DFT results

Within HSE06 + SOC, BaAg2GeSe2S2 [C2, monoclinic] is found to have an intrinsic Seebeck coefficient at 600 K with DOS scattering of -100 μV/K and an intrinsic Seebeck coefficient at 900 K with DOS scattering of 25 μV/K.